{"compound": "α-cristobalite SiO₂(101) with a single-silanol density of 4.9 nm⁻²", "system": "band of the O-H stretch of OH bonded to Hf and Si (one mode per cell) at the reacting site after the step O-H* + Hf(OEt)4 → O-Hf(OEt)3* + EtOH, 1.6 nm² per periodic cell", "method": "PBEsol", "remark": "not checked against measurements; the product may have lower forms", "infrared intensity (per cell, field normal to the surface) [km/mol]": 75}